Calculated properties

compound, system, method, remark, highest filled level relative to the polar Pca21 film's (aligned at the anions) [eV], lowest empty level relative to the polar Pca21 film's (aligned at the anions) [eV]
"Ce:HfO2 in the antipolar Pbca phase, 6.25 cation% Ce", "clamped to the polar phase's (001) plane at +1% biaxial strain, in its own lowest orientation, one quasi-random Hf30Ce2O64 cell", HSE06 on r2SCAN+rVV10 geometries, not checked against measurements, -0.11, 0.06
"yttrium-doped Hf0.5Zr0.5O2, antipolar orthorhombic phase (Pbca), 12.5% of cation sites doped, 3.12% of oxygen sites vacant as compensation", "clamped to the polar phase's (001) plane at +2% biaxial strain, in its own lowest orientation, one quasi-random Hf14Zr14Y4O62 cell", HSE06 on r2SCAN+rVV10 geometries, not checked against measurements, -0.06, 0.05
Y/Ta co-doped orthorhombic Pbcn Hf0.5Zr0.5O2 with 6.25% Y and 6.25% Ta on the cation sites, "clamped to the polar phase's (001) plane at -2% biaxial strain, in its own lowest orientation, one quasi-random Hf14Zr14Y2Ta2O64 cell", HSE06 on r2SCAN+rVV10 geometries, not checked against measurements, -0.37, 0.15